Calculated properties

r2SCAN meta-GGA run on ordered Mn2Ga0.5Al2.5 in C2/m, No. 12, (100) facet, 5.9-Å-thick slab finished: net magnetization = 1.48 Bohr magnetons per atom
PBEsol+SOC run on TiNiAl2 in P4/mmm, No. 123, (110) facet, 4.0-Å-thick slab finished: net magnetization = 0.19 Bohr magnetons per atom
DFT (PBEsol) run on Fe5CoPd3Pt in Pmm2, No. 25 finished: net magnetization = 1.71 Bohr magnetons per atom
HSE06 hybrid DFT run on BaRuCoO5 in C2/c, No. 15, (010) facet, 9.3-Å-thick slab (remark: doubtful) finished: net magnetization = 0.25 Bohr magnetons per atom
DFT (PBEsol) run on Nb8Fe in Fmmm, No. 69, (001) facet, 6.8-Å-thick slab finished: net magnetization = 0.16 Bohr magnetons per atom
LDA+U run on H4MnO2Cl2 in C2/m (remark: not the ground state) finished: net magnetization = 0.56 Bohr magnetons per atom
DFT (PBEsol) run on RbCaVCl6 in P312, No. 149 finished: net magnetization = 0.22 Bohr magnetons per atom
rev-vdW-DF2+SOC run on Co4Ni in C2/m, No. 12, (100) facet, 3.5-Å-thick slab finished: net magnetization = 1.52 Bohr magnetons per atom
DFT (PBEsol) run on MnRh2Ga in Fm-3m, No. 225, (110) facet, 8.4-Å-thick slab finished: net magnetization = 1.02 Bohr magnetons per atom
optB88-vdW run on Cr5Ir in P4/mmm, (110) surface, 8.0 Å film (remark: doubtful) finished: net magnetization = 0.30 Bohr magnetons per atom
r²SCAN+rVV10 run on brucite-type H2CoO2, two-dimensional crystal, 1L nanosheet finished: net magnetization = 0.60 Bohr magnetons per atom
DFT (PBEsol) run on Ca2CuFeO3Se in P4/nmm, No. 129 finished: net magnetization = 0.52 Bohr magnetons per atom
WC run on MnZn2N3 in Cmc2_1, No. 36, (100) facet, 14.1-Å-thick slab (remark: not the ground state) finished: net magnetization = 0.31 Bohr magnetons per atom
PBEsol+SOC run on PrCu2Ge2 in I4/mmm, No. 139 finished: net magnetization = 0.41 Bohr magnetons per atom
r²SCAN+rVV10 run on CoPd2 in I4/mmm, No. 139, (001) facet, 5.5-Å-thick slab finished: net magnetization = 0.94 Bohr magnetons per atom
DFT (PBEsol) run on CoNi2Al2 in R-3m, (10-11) surface, 9.1 Å film finished: net magnetization = 0.05 Bohr magnetons per atom